Simulation summary

According to LDA, Ba-alloyed SrTiO₃ perovskite with 3 Ba on the Sr sublattice per 4 formula units (lowest arrangement found, stress-free, space group Pm, pseudocubic axes a ≤ b ≤ c, single domain at 0 K and fixed strain) (remark: the same calculation in r2SCAN+rVV10 missed its lab check; a lower form of the perovskite cell exists; functionals disagree over twofold along one direction; the cell is polar, so this may be a frozen ferroelectric's response; omits the quantum motion that keeps real SrTiO3 non-polar) has a static relative permittivity ε_r (lowest principal value) of 78.9, an intermediate principal static dielectric constant of 149 and a largest principal component of the total (electronic + ionic) static dielectric tensor of 243.
At the PBEsol level, Zr-doped rutile TiO₂ (2 Zr replacing Ti in 8 formula units) (one quasi-random cell, stress-free, space group P1, the ideal rutile cell's axes a ≤ b, single domain at 0 K and fixed strain) (remark: the same calculation in r2SCAN+rVV10 missed its lab check; the cell is polar, so this may be a frozen ferroelectric's response; undoped rutile TiO2 comes out much too soft) shows a static relative permittivity ε_r (lowest principal value) of 94.1, an intermediate principal static dielectric constant of 102 and a largest principal component of the total (electronic + ionic) static dielectric tensor of 136.
According to PBEsol, rutile-structured TiO₂ with Be-for-Ti and F-for-O substitutions (1 and 2, respectively, per 8-f.u. supercell) (lowest arrangement found, stress-free, space group Cm, the ideal rutile cell's axes a ≤ b, single domain at 0 K and fixed strain) (remark: the same calculation in r2SCAN+rVV10 missed its lab check; the cell is polar, so this may be a frozen ferroelectric's response; undoped rutile TiO2 comes out much too soft) has a static relative permittivity ε_r (lowest principal value) of 63.9, an intermediate principal static dielectric constant of 79.0 and a largest principal component of the total (electronic + ionic) static dielectric tensor of 99.6.
According to PBEsol, perovskite SrTiO3 with 1 Mg for Ti and 2 Ta for Ti in 8 formula units (lowest arrangement found, stress-free, space group P1, pseudocubic axes a ≤ b ≤ c, single domain at 0 K and fixed strain) (remark: the same calculation in r2SCAN+rVV10 missed its lab check; the cell is polar, so this may be a frozen ferroelectric's response; its symmetry isn't settled; omits the quantum motion that keeps real SrTiO3 non-polar) has a static relative permittivity ε_r (lowest principal value) of 60.2, an intermediate principal static dielectric constant of 237 and a largest principal component of the total (electronic + ionic) static dielectric tensor of 293.
According to r²SCAN+rVV10 with PBEsol's Born charges and ε∞, Al-doped rutile TiO₂ with 2 Al replacing Ti and 1 O vacancy per 8 formula units (lowest arrangement found, (101) film strained 50% of the way to the lattice of MoO2, space group P1, the ideal rutile cell's axes, single domain at 0 K and fixed strain) (remark: this method missed its lab check; the cell is polar, so this may be a frozen ferroelectric's response; undoped rutile TiO2 comes out much too soft) has a static relative permittivity ε_r (lowest principal value) of 22.7, an intermediate principal static dielectric constant of 32.0 and a largest principal component of the total (electronic + ionic) static dielectric tensor of 80.7.
At the r²SCAN+rVV10 with PBEsol's Born charges and ε∞ level, the rutile polymorph of TiO₂ ((101) film strained 50% of the way to the lattice of MoO2, space group P1, the ideal rutile cell's axes, single domain at 0 K and fixed strain) (remark: this method missed its lab check; its symmetry isn't settled; undoped rutile TiO2 comes out much too soft) shows a static relative permittivity ε_r (lowest principal value) of 140, an intermediate principal static dielectric constant of 197 and a largest principal component of the total (electronic + ionic) static dielectric tensor of 397.
According to PBEsol, Ruddlesden-Popper Sr4Ti3O10 (stress-free, space group Cmce, the ideal Ruddlesden-Popper cell's axes a ≤ b, single domain at 0 K and fixed strain) (remark: the same calculation in r2SCAN+rVV10 missed its lab check; a very soft mode makes the permittivity uncertain along one axis; functionals disagree over twofold along one direction; the soft mode is very sensitive to the pseudopotentials) has a static relative permittivity ε_r (lowest principal value) of 39.9, an intermediate principal static dielectric constant of 650 and a largest principal component of the total (electronic + ionic) static dielectric tensor of 790.
At the LDA level, SrHfO₃ (perovskite, 8 f.u.) with 1 N-for-O and 1 F-for-O substitutions (lowest arrangement found, stress-free, space group P1, pseudocubic axes a ≤ b ≤ c, single domain at 0 K and fixed strain) (remark: the same calculation in r2SCAN+rVV10 missed its lab check) shows a static relative permittivity ε_r (lowest principal value) of 24.9, an intermediate principal static dielectric constant of 27.4 and a largest principal component of the total (electronic + ionic) static dielectric tensor of 28.1.
According to LDA, rutile TiO2 with 2 Y for Ti and 1 O vacancy in 8 formula units (lowest arrangement found, (110) film clamped to the lattice of IrO2, space group P1, the ideal rutile cell's axes a ≤ b, single domain at 0 K and fixed strain) (remark: the same calculation in r2SCAN+rVV10 missed its lab check; the rutile cell is partly reconstructed; functionals disagree on how polar it is; for one orientation of the dopants; the cell is polar, so this may be a frozen ferroelectric's response; undoped rutile TiO2 comes out much too soft) has a static relative permittivity ε_r (lowest principal value) of 16.6, an intermediate principal static dielectric constant of 30.7 and a largest principal component of the total (electronic + ionic) static dielectric tensor of 51.6.
At the r²SCAN+rVV10 with PBEsol's Born charges and ε∞ level, anatase-phase TiO₂ with 4 Al substituted for Ti and 2 O atoms removed in a cell of 8 formula units (lowest arrangement found, stress-free, space group P1, the ideal anatase cell's axes a ≤ b, single domain at 0 K and fixed strain) (remark: this method missed its lab check; the anatase cell is probably only metastable; the anatase cell is partly reconstructed) shows a static relative permittivity ε_r (lowest principal value) of 10.7, an intermediate principal static dielectric constant of 15.9 and a largest principal component of the total (electronic + ionic) static dielectric tensor of 22.0.
At the LDA level, Ca-alloyed SrTiO₃ perovskite with 4 Ca on the Sr sublattice per 8 formula units (one quasi-random cell, (001) film at +1% biaxial strain, space group Pm, pseudocubic axes a ≤ b, single domain at 0 K and fixed strain) (remark: the same calculation in r2SCAN+rVV10 missed its lab check; the perovskite cell's tilts and polarity may come from its cation order; for one orientation of the dopants; the cell is polar, so this may be a frozen ferroelectric's response; omits the quantum motion that keeps real SrTiO3 non-polar) shows a static relative permittivity ε_r (lowest principal value) of 38.1, an intermediate principal static dielectric constant of 83.4 and a largest principal component of the total (electronic + ionic) static dielectric tensor of 172.
At the r²SCAN+rVV10 with PBEsol's Born charges and ε∞ level, Ruddlesden-Popper-type Ca₃Ti₂O₇ ((001) film at -2% biaxial strain, space group Cmc21, the ideal Ruddlesden-Popper cell's axes a ≤ b, single domain at 0 K and fixed strain) (remark: this method missed its lab check; the cell is polar, so this may be a frozen ferroelectric's response) shows a static relative permittivity ε_r (lowest principal value) of 29.3, an intermediate principal static dielectric constant of 72.3 and a largest principal component of the total (electronic + ionic) static dielectric tensor of 78.0.